{"compound": "NiAl (CsCl prototype), Σ3 (112)[1-10] symmetric tilt grain boundary, Zr on Al site", "system": "substitutional at the most open Al site, one solute per 0.80 nm²", "method": "r²SCAN", "remark": "not checked against measurements", "E_seg relative to a substitutional site in bulk NiAl (negative if bound) [eV]": -0.17}
{"compound": "Si-terminated C54 TiSi2(010) with one adsorbed N atom per cell", "system": "cut with its top layer 0.72 Å above the next (Ti) layer, 163 Å² surface cell, with a the shortest axis and c the longest", "method": "LAK + Boltzmann transport", "remark": "the same calculation in r2SCAN missed its lab check on pure metals; the bare face reconstructs in this cell", "1 − p, with p the Fuchs specularity parameter (0 for specular reflection)": 0.663, "one surface's contribution to (ρ − ρ_0)d in a thick film, averaged over all current directions [μΩ cm nm]": 12.85, "dρ/d(1/t) per surface in the thick-film limit, J ∥ [100] [μΩ cm nm]": 10.82, "dρ/d(1/t) per surface in the thick-film limit, J ∥ [001] [μΩ cm nm]": 14.99, "defect cross-section for diffuse scattering [Å²]": 35.4, "defect contribution to resistivity times film thickness, relative to the clean surface and normalized to 1 defect/nm² [μΩ cm nm]": 6.86}
{"compound": "zinc atom replacing tin in a free-standing SnO monolayer", "method": "r2SCAN+rVV10", "remark": "the carrier is lower when delocalised; such values missed their lab check", "(2+/+) double donor level above the valence band [eV]": -1.13, "(2+/+) double donor level below the conduction band [eV]": 4.55, "position of the +2/+1 defect transition level relative to E_vac [eV]": -6.99}
{"compound": "hydroxylated α-cristobalite SiO2(101) (single silanols, 4.9 OH/nm²)", "system": "surface O atom (bonded to H and Si, and to Hf of the adsorbate; 0.1 Å below the adsorbate-free surface's top heavy atom) beside the adsorbed product of the step O-Hf(NEtMe)3* + H → O-Hf(NEtMe)2* + HNEtMe (earlier: Hf(NEtMe)4 binds at O-H and loses NEtMe as HNEtMe), coverage = 0.61/nm2", "method": "r2SCAN ΔSCF on r2SCAN+rVV10 geometries", "remark": "its lab check passed, but had no case like this; the product may have lower forms; less sure, as electrons probably drifted into a level that the hole pulls down", "BE(O 1s) relative to E_vac of the surface prior to adsorption (single-line experimental calibration) [eV]": 539.04, "O 1s binding energy shift relative to the substrate peak [eV]": 1.07, "O 1s core-level shift from the substrate line (final-state part only) [eV]": -0.10}